Calculated properties

* hexagonal BiPd [P6_3/mmc], neutral interstitial Pd, cell size N_atoms = 32: r2SCAN largest shift of a host atom 0.190 Å
* 4Hc-tantalum diselenide, atomically thin sheet, N = 2 layers: PBE+D3(BJ) mean distance to the nearest neighbour 2.596 Å, height between the outermost atoms 9.570 Å, mean spacing of the layers 6.197 Å
* tetragonal Sc3GaN4 [I4/mmm], (100) facet, slab thickness = 6.7 Å: PBE electron affinity 2.81 eV
* KNa2SbS4 [I-42m], (001) surface, 11.7 Å film: PBE calculated smallest direct gap 2.186 eV